1. NiSr2O3I (space group P4/nmm): GGA-PBEsol electronic density of states near the Fermi level (within about 0.4 eV) 0.490 states/eV per atom, spin polarization P close to the Fermi level 12.13 %, arithmetic mean of the Voigt and Reuss shear moduli 22.58 GPa, VRH-averaged elastic modulus E 56.20 GPa, c11 115.7 GPa, c12 45.29 GPa
2. Be2Ge2P3Sb (space group C2), at the lattice parameters of Be2Ge2P3As: HSE calculated E_gap 0.92 eV